r2SCAN meta-GGA gives the Mn-Co-Al compound MnCo₅Al₆ (P4/mmm) a modulus of rigidity of 113 GPa and a tensile modulus of 273 GPa. the study of doping limits (r²SCAN, against HSE06's band edges) gives Cu2ZnSnS4 (Pmn21) an n-type doping limit below the conduction band minimum of 0.45 eV, a p-type pinning level E_pin − E_VBM of 0.17 eV and a max(n-type doping limit below CBM, p-type doping limit above VBM) of 0.45 eV. HSE06 hybrid DFT predicts that paraelectric tin hexathiohypodiphosphate has a calculated bandgap of 2.41 eV. r2SCAN meta-GGA predicts that the (20-25) surface plane of Ta-Fe compound Ta₆Fe₇ (R-3m) has a surface energy σ of 2.92 J/m2. r2SCAN meta-GGA gives Th4Ni2InGe4 (C2/m) a total magnetic moment per atom of 0.00 μ_B/atom. DFT (PBEsol) predicts that NbPSe (Immm) has a bulk elastic modulus of 143 GPa. r²SCAN+rVV10 gives Be₂Sn₂As₃P (C2) an energy separation to the next conduction band at the CBM of 0.62 eV, a smallest separation ΔE_min to the next band for near-edge hole states of 0.01 eV, an effective hole mass m_h* along the direction of smallest mass of 0.23 m_e, a highest hole effective mass in any crystal direction of 0.67 m_e, a magnitude of the exchange splitting of the valence band edge of 0.00 eV and an energy separation between the highest and second-highest valence bands at the VBM k-point of 0.01 eV. r2SCAN meta-GGA predicts that rutile MnF2 (P42/mnm) has a total magnetic moment per atom of 0.00 μ_B/atom.